First-principles data

According to DFT-r2SCAN, a neutral Ga-on-As antisite (site 4 of 6) in orthorhombic In₂Ga₅As₆Sb (Imm2, #44) (28-atom host supercell) (remark: doubtful) has a net spin magnetisation per cell of 0.422 μB and a maximum site-projected spin moment of 0.040 μB.
At the DFT-r2SCAN level, a neutral Sn monovacancy in rhombohedral Mg₂HfSnO₆ (R3, #146) (40-atom host supercell) shows a net spin magnetisation per cell of 4 μB and a maximum site-projected spin moment of 0.730 μB.
According to DFT (LDA), Hg substituting for In (site 1 of 3) in Sc2In3GaN6 (P3m1) (1 in 9) (remark: doubtful) has a net spin magnetisation per cell of 0.376 μB and a maximum site-projected spin moment of 0.036 μB.
According to vdW-DF2, Cu on the Zn site (3-fold site) in rhombohedral MgZn₂WO₆ (R3, #146) (1 out of 8) has a net spin magnetisation per cell of 1 μB and a maximum site-projected spin moment of 0.589 μB.
According to DFT (LDA), Sn substituting for Sb (site 4 of 5) in Ga3Al3PSb5 (Pmm2) (1 in 10) (remark: doubtful) has a net spin magnetisation per cell of 0.001 μB and a maximum site-projected spin moment of 0.000 μB.
According to DFT-PBEsol, Se on the Br site in orthorhombic Li₅NBr₂ (Immm, #71) (1 out of 8) has a net spin magnetisation per cell of 1 μB and a maximum site-projected spin moment of 0.208 μB.
At the DFT-PBEsol level, W on the Al site in chalcopyrite AgAlS₂ (I4̄2d, #122) (1 out of 10) shows a net spin magnetisation per cell of 1 μB and a maximum site-projected spin moment of 0.487 μB.
According to r²SCAN+rVV10, Al on the Zn site in cubic In₂MnZnF₆ (Fm3̄m, #225) (1 out of 4) (remark: doubtful: the moment doesn't fit the electron count, so bands are partly filled on this k-mesh) has a net spin magnetisation per cell of 19.89 μB and a maximum site-projected spin moment of 4.406 μB.
According to DFT-PBEsol, N on the O site (site 1 of 3) in monoclinic Rb₂NaMnO₄ (P2₁/m, #11) (1 out of 16) has a net spin magnetisation per cell of 7 μB and a maximum site-projected spin moment of 1.441 μB.
At the DFT-PBEsol level, a neutral Ba monovacancy (6-fold site) in orthorhombic Ba₂Ta₂O₇ (Cmcm, #63) (44-atom host supercell) shows a net spin magnetisation per cell of 2 μB and a maximum site-projected spin moment of 0.200 μB.
According to r²SCAN+D4, N on the O site (5-fold site) in trigonal Na₂BaMgP₂O₈ (P3̄, #147) (1 out of 24) has a net spin magnetisation per cell of 1 μB and a maximum site-projected spin moment of 0.548 μB.
At the mBEEF level, Ca on the K site in tetragonal KAuH₃ (I4/mmm, #139) (1 out of 8) (remark: doubtful) shows a net spin magnetisation per cell of 0.385 μB and a maximum site-projected spin moment of 0.019 μB.